Simulation summary

Task: estimate the r²SCAN result for melt-quenched amorphous Si22.9Mg13.3B1.9O61.9 (remark: a learned potential made the glass).
Answer: dielectric constant κ (static) 5.63

Task: estimate the r2SCAN+rVV10 result for melt-quenched amorphous Ga22.2Mg13.3Zn8.9O55.6 (remark: a learned potential made the glass).
Answer: density 4.716 g/cc, Young's modulus 112 GPa, average cation coordination 4.56, average nearest-neighbor bond length 1.952 Å and ΔEf -2.16 eV per atom